Computed values

We ran HSE on HfZrCu₂Ga₂ in P6̄m2 (-0.5% uniaxial strain along [0001]) and found that its theoretical energy gap is 0.00 eV.
We ran MACE-MPA-0 (machine-learned potential) on Mo4Ag3 in Fmmm and found that its average volume per atom is 16.5 Å³ per atom.
We ran MS2 on Ti5TaSb2 in P-4m2 (+2% uniaxial strain along [001], other dimensions held) and found that its theoretical energy gap is 0.00 eV.
We ran HSE on ordered Si₀.₅Ge₀.₅S₂ in I4̄ (-2% biaxial strain in the (100) plane) and found that its average volume per atom is 22.7 Å³ per atom.
We ran optPBE-vdW on Rh3Ni2 in R-3m and found that its E_form is 0.05 eV per atom.
When BiInSe₃ in R3m is calculated with r²SCAN+D4, the hole conductivity effective mass (directional harmonic mean) is 0.553 m_0.
When Cr₄Al in I4/m is calculated with HSE, the average volume per atom is 11.6 Å³ per atom.
When MgAg2GeTe4 in I-42m is calculated with r²SCAN, the average volume per atom is 31.9 Å³ per atom.